First-principles data

Q: What does r2SCAN with spin–orbit coupling give for Sn2GeS4 (space group P21/c)?
A: The valence-band spin splitting is 0.00 meV, the valence-band linear Rashba/Dresselhaus spin-splitting coefficient is 0.00 eV Å, the spin splitting of the conduction band is 0.00 meV and the conduction-band spin-splitting coefficient α is 0.00 eV Å.